{"compound": "rhombohedral Pd2CuAg", "space_group": "R-3m, No. 166", "method": "r²SCAN", "volume [Å³/atom]": 15}
{"compound": "Ga2Al5Te10", "space_group": "R3", "method": "r2SCAN+rVV10", "volume [Å³/atom]": 32}